Computed values

* fergusonite lutetium tantalate (space group C2/c, no. 15): HSE computed widest gap in the density of states around E<sub>F</sub> 5.648 eV, computed highest occupied to lowest unoccupied eigenvalue gap 5.648 eV